DFT results

alpha-molybdenum diboride, (11-20) biaxial strain, ε = +3% | hybrid DFT (HSE06) | average DOS within approximately ±0.2 eV of the Fermi level: 0.432 states/eV per atom | Fermi velocity averaged over the Fermi surface: 7.243 10⁵ m/s | strain energy: 30.85 meV per atom | average of the two in-plane principal stresses (tension taken as positive): 18.23 GPa
Hf4Ni4BiSb3 (Fmm2) | PBEsol+DMFT | highest long-lived on-site d-electron moment in the paramagnetic (PM) phase: 0.049 μ_B | maximum short-time (τ = 0) d-shell moment: 1.038 μ_B | effective mass enhancement: 1.066
Pb4Zn3S7 (R3m) | DFT-PBEsol | density: 7.027 g/cm³ | mean NN distance: 2.706 Å | unit-cell parameter a: 3.867 Å | unit-cell parameter c: 68.40 Å | mean distance d_avg of the 6 nearest atoms from the S site: 2.772 Å
Sr2BiNbO6 (C2/m) | DFT (r2SCAN) | S-wave velocity of the polycrystalline material: 2.842 km s⁻¹ | Debye temperature (elastic): 386.4 K
Pd3Pt3Si8 (P2/m) | DFT (r2SCAN) | average distance from the Si site to the atoms in its nearest-neighbour shell: 2.549 Å
EuMnAlIn2 (P4/mmm) | DFT-PBEsol (remark: doubtful) | average DOS within approximately ±0.2 eV of the Fermi level: 0.775 states/eV per atom
Sc3AuGa3Ge2 (P-62m) | hybrid DFT (HSE06) | average DOS within approximately ±0.2 eV of the Fermi level: 0.409 states/eV per atom
C4H16Cl6N2Pt (Immm) | evGW@r²SCAN | calculated Eg^dir: 5.903 eV
Al4NP2Sb (Ima2) | DFT (r2SCAN) | density: 3.280 g/cm³ | mean NN distance: 2.189 Å | unit-cell parameter a: 7.597 Å | length of lattice vector b: 7.616 Å | unit-cell parameter c: 10.70 Å
Ge2ZrF8 (C2/m), under uniaxial strain of -0.5% in the [010] direction | rev-vdW-DF2 (remark: doubtful) | CBM effective mass: 1.32 m_e
ordered ZnS0.25Se0.5Te0.25 (Pmm2), at 4 GPa | DFT (r2SCAN) | calculated band gap: 1.77 eV
NiCu2 (Cmcm) | DFT (r2SCAN) | formation enthalpy: 0.05 eV/atom